Computed values

* Zr3Se4 (Cmmm): r²SCAN compression modulus 86 GPa
* Be3Si4CN6 (#146): r²SCAN compression modulus 232 GPa
* Th2PbO2 (#139): r²SCAN compression modulus 109 GPa
* SnBa3S (#62): r²SCAN+rVV10 compression modulus 30 GPa